Computed values

When a normal As–As bond in the vicinity of the GaAs(001)/Al2O3 interface (GaAs with As termination) (1.5 Å into the GaAs from interface 2, the lower As-terminated (001) face of GaAs against Al2O3, at a site bonded to 1 Al + 1 As + 2 Ga) is calculated with HSE06 (remark: one site in one model; one charge is only metastable; a lower state of another sort isn't counted; a charge may be bound only by the small cell; this method missed its lab check), the transition level above valence band of GaAs (0/-1) is 1.28 eV, the transition level below conduction band of GaAs (0/-1) is -0.03 eV, the transition level above valence band of amorphous Al2O3 (0/-1) is 4.93 eV and the transition level below conduction band of amorphous Al2O3 (0/-1) is 0.51 eV.